Calculations on N-for-Si substitution in a freestanding monolayer of MoSi2N4 with r2SCAN+rVV10 (remark: such values missed their lab check) yield a charge-state transition level (0/-1) referenced to the VBM of 0.89 eV, a charge-state transition level (0/-1) under the CBM of 1.01 eV and a vacuum-referenced (0/-1) charge transition level of -4.58 eV.
With r²SCAN, we obtain for N on Si's site in beta-Si3N4 in P63/m (net spin 1 μB at charge 0 and 0 μB at charge -1, in a metastable form at charge -1) (remark: this method missed its lab check) a charge-state transition level (0/-1) referenced to the VBM of 1.84 eV and a charge-state transition level (0/-1) under the CBM of 3.15 eV.